Simulation summary

We ran binary-encounter-Bethe (BEB) theory on G0W0 levels//ωB97X-D3(BJ) on gaseous Al(OH)2 (name: dihydroxoaluminium) (remark: not checked against measurements) and found that its total electron-impact ionization cross section Q$_{ion}$(10 eV) is 0.199 Å², its total electron-impact ionization cross section Q$_{ion}$(12 eV) is 0.441 Å², its total electron-impact ionization cross section Q$_{ion}$(15 eV) is 1.26 Å², its total electron-impact ionization cross section Q$_{ion}$(20 eV) is 2.74 Å², its total electron-impact ionization cross section Q$_{ion}$(30 eV) is 4.80 Å² and its total electron-impact ionization cross section Q$_{ion}$(50 eV) is 6.57 Å². We ran binary-encounter-Bethe (BEB) theory on G0W0 levels//ωB97X-D3(BJ) on gaseous CMe2 (name: dimethylcarbon) (remark: not checked against measurements; a ground state's spin is unsure) and found that its total electron-impact ionization cross section Q$_{ion}$(10 eV) is 0.290 Å², its total electron-impact ionization cross section Q$_{ion}$(12 eV) is 0.661 Å², its total electron-impact ionization cross section Q$_{ion}$(15 eV) is 1.34 Å², its total electron-impact ionization cross section Q$_{ion}$(20 eV) is 3.24 Å², its total electron-impact ionization cross section Q$_{ion}$(30 eV) is 6.05 Å² and its total electron-impact ionization cross section Q$_{ion}$(50 eV) is 8.28 Å². When gaseous As(OH)(OiPr)2 (name: hydroxydiisopropoxyarsine) is calculated with binary-encounter-Bethe (BEB) theory on G0W0 levels//ωB97X-D3(BJ) (remark: not checked against measurements), the total electron-impact ionization cross section Q$_{ion}$(10 eV) is 0.00709 Å², the total electron-impact ionization cross section Q$_{ion}$(12 eV) is 0.505 Å², the total electron-impact ionization cross section Q$_{ion}$(15 eV) is 2.70 Å², the total electron-impact ionization cross section Q$_{ion}$(20 eV) is 8.30 Å², the total electron-impact ionization cross section Q$_{ion}$(30 eV) is 16.8 Å² and the total electron-impact ionization cross section Q$_{ion}$(50 eV) is 24.2 Å². When gaseous MgH(tBu) (name: (tert-butyl)hydridomagnesium) is calculated with binary-encounter-Bethe (BEB) theory on G0W0 levels//ωB97X-D3(BJ) (remark: not checked against measurements), the total electron-impact ionization cross section Q$_{ion}$(10 eV) is 0.450 Å², the total electron-impact ionization cross section Q$_{ion}$(12 eV) is 1.28 Å², the total electron-impact ionization cross section Q$_{ion}$(15 eV) is 3.32 Å², the total electron-impact ionization cross section Q$_{ion}$(20 eV) is 7.22 Å², the total electron-impact ionization cross section Q$_{ion}$(30 eV) is 12.2 Å² and the total electron-impact ionization cross section Q$_{ion}$(50 eV) is 15.7 Å². We ran binary-encounter-Bethe (BEB) theory on G0W0 levels//ωB97X-D3(BJ) on gaseous ZnI (name: zinc monoiodide) (remark: not checked against measurements) and found that its total electron-impact ionization cross section Q$_{ion}$(10 eV) is 0.363 Å², its total electron-impact ionization cross section Q$_{ion}$(12 eV) is 1.54 Å², its total electron-impact ionization cross section Q$_{ion}$(15 eV) is 3.33 Å², its total electron-impact ionization cross section Q$_{ion}$(20 eV) is 5.45 Å², its total electron-impact ionization cross section Q$_{ion}$(30 eV) is 7.91 Å² and its total electron-impact ionization cross section Q$_{ion}$(50 eV) is 9.22 Å². When gaseous VS2 (name: vanadium disulfide) is calculated with binary-encounter-Bethe (BEB) theory on G0W0 levels//ωB97X-D3(BJ) (remark: not checked against measurements), the total electron-impact ionization cross section Q$_{ion}$(10 eV) is 0.251 Å², the total electron-impact ionization cross section Q$_{ion}$(12 eV) is 1.65 Å², the total electron-impact ionization cross section Q$_{ion}$(15 eV) is 3.90 Å², the total electron-impact ionization cross section Q$_{ion}$(20 eV) is 6.66 Å², the total electron-impact ionization cross section Q$_{ion}$(30 eV) is 10.1 Å² and the total electron-impact ionization cross section Q$_{ion}$(50 eV) is 12.2 Å².